{"compound": "monoclinic KRbLaYTe4", "space_group": "P2/m", "system": "(001) in-plane biaxial strain of +1.6%", "method": "DD-RSH-CAM", "theoretical bandgap [eV]": 2.6}
{"compound": "orthorhombic Ti3InN", "space_group": "Cmmm", "method": "AM05", "theoretical bandgap [eV]": 0.0}
{"compound": "Li2PbGeSe2S2", "space_group": "Fmm2", "method": "DSH", "theoretical bandgap [eV]": 3.0}
{"compound": "4H-Ge", "space_group": "P63/mmc", "system": "ε_[11-20] = -0.8%, uniaxial", "method": "QSGW", "remark": "doubtful", "theoretical bandgap [eV]": 0.7}
{"compound": "Si6CSn3Ge2", "space_group": "C2", "method": "N12", "theoretical bandgap [eV]": 0.0}
{"compound": "trigonal Nb4CN3", "space_group": "P-3m1", "method": "HISS", "theoretical bandgap [eV]": 0.0}
{"compound": "tetragonal ordered W0.5Mo0.5Pt2", "space_group": "P4/mmm", "method": "PBEsol+SOC", "theoretical bandgap [eV]": 0.0}
{"compound": "monoclinic MgCu2InGaS5", "space_group": "Cm", "method": "HSE06", "theoretical bandgap [eV]": 1.5}